{"compound": "Si₃N₄ (amorphous, 4.3 NH₂ + 4.3 NH per nm²)", "system": "surface N atom (bonded to H and Si, and to C of the adsorbate; 0.4 Å below the adsorbate-free surface's top heavy atom) beside reacted butanal (inserted into a surface Si-N bond), adsorbed at an areal density of 0.86/nm²", "method": "r²SCAN on r²SCAN+rVV10 geometries", "remark": "one small patch, and a learned potential made the glass; the surface is metastable, as it has a lower form; other products may be lower", "Bader charge of N (ground state) [e]": -1.61, "Bader charge of N (with the core hole, counting its charge) [e]": -1.40}